[r2SCAN] AlO(NO3) in Pnma, (001) surface: surface energy σ = 0.30 J m⁻²
[r²SCAN+rVV10] Ti₂CrCoAs₂ (1 0 -1) surface in P2₁/m: surface energy σ = 2.02 J m⁻²
[r2SCAN] Be₅SiB₂C (1 0 2) surface in I-4m2 (remark: may be polar): surface energy σ = 1.64 J m⁻²
[r2SCAN] VMo in Fd-3m, (221) surface: surface energy σ = 3.18 J m⁻²
[r²SCAN+rVV10] arsenic pentafluoride (11-21) surface in P6₃/mmc: surface energy σ = 0.12 J m⁻²
[r2SCAN] germanium(IV) nitride (0 1 0) surface in Cm: surface energy σ = 1.18 J m⁻²
[r2SCAN] V₂Pd₄Au₃ (0 0 1) surface in Immm: surface energy σ = 1.01 J m⁻²
[r²SCAN+rVV10] Li2HgSnSe4 in Pmn21, (230) surface: surface energy σ = 0.34 J m⁻²
[r2SCAN] Co₃Cu₅ (1 0 3) surface in P4/mmm: surface energy σ = 1.97 J m⁻²
[r2SCAN] Cr₄CH₂ (1 1 1) surface in Pbam: surface energy σ = 1.81 J m⁻²
[r2SCAN] platinum(II) sulfate (2 1 1) surface in Im-3m: surface energy σ = 0.18 J m⁻²
[r2SCAN] BePdW₂O₈ (1 0 2) surface in P4₂/m (remark: perhaps lowered by a distortion): surface energy σ = 0.48 J m⁻²
[r2SCAN] BiGaO₃ (10-12) surface in P3₁ (remark: may be polar): surface energy σ = 1.08 J m⁻²
[PBEsol] MnFe (1 0 0) surface in Pnma, spin-paired calculation: surface energy σ = 3.54 J m⁻²
[r2SCAN] RbAgF3 in Pm-3m, (210) surface: surface energy σ = 0.47 J m⁻²
[r2SCAN] W₄Si (1 1 0) surface in I4/m: surface energy σ = 2.86 J m⁻²
[r2SCAN] Cu₃Co₂Se₄ (2 2 1) surface in P-42m: surface energy σ = 0.46 J m⁻²
[r2SCAN] ScMnSi (21-30) surface in P-62m: surface energy σ = 1.78 J m⁻²
[r2SCAN] MoFe₂Ru₃ (01-12) surface in R-3m: surface energy σ = 2.76 J m⁻²
[r2SCAN] Cs₂Se₂O₇ (0 1 -1) surface in P1: surface energy σ = 0.15 J m⁻²
[r²SCAN+rVV10] Cd2TeS in I-42d, (103) surface: surface energy σ = 0.56 J m⁻²
[r²SCAN+rVV10] Ca₃LaSb₃ (11-23) surface in R3c: surface energy σ = 0.88 J m⁻²
[r2SCAN] titanium monohydride (1 0 0) surface in Fm-3m: surface energy σ = 1.60 J m⁻²
[r2SCAN] ZrTiVMn₃ (10-17) surface in R3m: surface energy σ = 2.19 J m⁻²